DFT results

compound & space group & case & theory & remark & calculated band gap [eV] & measured \\
\hline
CdHgS2 & I-42d & +0.5% biaxial strain in the (100) plane & DFT-HSE06 & - & 1.2 & - \\
NaLi2LaP2 & P-3m1 & - & DFT-r2SCAN & - & 1.0 & - \\
CaCr2As2 & P-3m1 & - & DFT (LDA) & not the ground state; doubtful: it relaxed to a cell whose proportions differ from the given one's by over 8% & 0.0 & - \\
Ca$_{2}$PF & Pmmn, #59 & +3% biaxial strain in the (001) plane & LDA (VWN) & - & 1.2 & - \\
galena (PbS) & Fm$\bar{3}$m, #225 & +3% uniaxial strain along [110], other dimensions held & HSEsol & - & 0.7 & unstrained PbS (Fm-3m): band gap 0.41 eV (bulk) \\
NaCuHgSnSe$_{4}$ & I$\bar{4}$, #82 & +2.4% biaxial strain in the (110) plane & DFT-HSE06 & - & 0.8 & - \\
Li$_{6}$YLuAs$_{4}$ & C2/m, #12 & - & HISS & - & 0.9 & - \\
MgRh$_{5}$ & R32, #155 & +2.4% biaxial strain in the (0001) plane & vdW-DF-cx & - & 0.0 & - \\
YCu4Ga2 & I4/mmm & on the lattice of YCu4Al2 & r²SCAN+SOC & - & 0.0 & - \\
RhIrNi$_{2}$Al$_{4}$ & Pmm2, #25 & - & AM05 & - & 0.0 & - \\
Sr2CuS3 & Immm & on the lattice of Ba2CuS3 & DFT-r2SCAN & - & 0.0 & - \\
Ca$_{2}$ZnNi$_{2}$ & Immm, #71 & +1.6% biaxial strain in the (100) plane & DFT (LDA) & - & 0.0 & - \\
Rb$_{2}$PtSe$_{2}$ & Immm, #71 & +2.4% biaxial strain in the (100) plane & DFT-r2SCAN & - & 1.3 & - \\
Y$_{3}$RuAl$_{3}$Sn$_{2}$ & P$\bar{6}$2m, #189 & on the lattice of Sc3RuAl3Sn2 & DFT-HSE06 & - & 0.0 & - \\
Zr$_{3}$RhGa$_{3}$Ge$_{2}$ & P$\bar{6}$2m, #189 & - & DFT-HSE06 & - & 0.0 & - \\
Ga$_{5}$Al$_{3}$Sb$_{2}$As$_{6}$ & Amm2, #38 & - & DFT-HSE06 & - & 1.2 & - \\